First-principles data

Calculations on As2LuO8Sc in I-4, no. 82 with GGA-PBEsol yield a longitudinal speed of sound in a polycrystal of 6.490 km/s, a transverse speed of sound in a polycrystal of 3.454 km/s and an elastic Debye temperature of 521.7 K.

Calculations on Al2SeSi in I-42d, no. 122 with GGA-PBEsol yield an elastic constant C13 of 47.81 GPa, an elastic constant C33 of 95.05 GPa, an elastic constant C44 of 39.61 GPa, a Poisson's ratio (Hill average) of 0.288, a longitudinal speed of sound in a polycrystal of 6.043 km/s and a transverse speed of sound in a polycrystal of 3.299 km/s.

Calculations on Ti2Co3Cu in R-3m with SevenNet-l3i5 (machine-learned potential) yield an elastic constant C44 of 43.96 GPa, a Poisson's ratio (Hill average) of 0.365, a longitudinal speed of sound in a polycrystal of 5.961 km/s, a transverse speed of sound in a polycrystal of 2.751 km/s and an elastic Debye temperature of 395.7 K.

With GGA-PBEsol, we obtain for SiTiZr in I4/mmm, no. 139 (biaxially strained by +2.4% in the (001) plane, cell otherwise fixed) (remark: without LO-TO splitting) a highest zone-center phonon frequency of 328 cm⁻¹.

Calculations on C5NbSi3Ti in P3m1, no. 156 with DFT-LDA yield a formation energy of 0.0 eV per atom.

Calculations on Cl4Fr2INa3 in Cm, no. 8 with r²SCAN yield a volume of 34 Å³ per atom.

With EAM (force field), we obtain for Al2CuNi in P-6m2, no. 187 (remark: doubtful: it relaxed to a cell whose proportions differ from the given one's by over 8%) an elastic constant C44 of 19.01 GPa, a Poisson's ratio (Hill average) of 0.357, a longitudinal speed of sound in a polycrystal of 4.486 km/s, a transverse speed of sound in a polycrystal of 2.115 km/s and an elastic Debye temperature of 293.6 K.

Calculations on Bi4Hf3Rh4Ti in P-43m, no. 215 with PET-OMat-S (machine-learned potential) (remark: without LO-TO splitting) yield a highest zone-center phonon frequency of 202 cm⁻¹.

Calculations on CdHg2S3TeZn in Amm2, no. 38 (+4.5% shear deformation between [010] and [001]) with r²SCAN yield a mean distance to the nearest neighbour of 2.485 Å, a shortest distance from S to its first shell of neighbours of 2.326 Å and a longest distance from S to its first shell of neighbours of 2.613 Å.

Calculations on CMo2Si in Pmm2, no. 25 with HSE yield a formation energy of 0.0 eV per atom.

Calculations on chalcopyrite N2SnZn in I-42d, no. 122 (+1% biaxial strain parallel to (001)) with GGA-PBEsol yield a volume of 13 Å³ per atom.

Calculations on GaHgSbTe in R3m, no. 160 with GGA-PBEsol yield a bulk modulus of 46 GPa.